According to HSE06+D3(BJ), orthorhombic LaSBr (#59) (on the lattice of DySBr) has a theoretical smallest valence-to-conduction band gap at the same k-point of 3.214 eV.